Calculated properties

compound  space group  case  theory  maximum host-atom displacement [Å]
rhombohedral Sc₃AlO₆  R3  neutral F in an interstitial position (Fᵢ), 40-atom supercell  PBEsol  0.208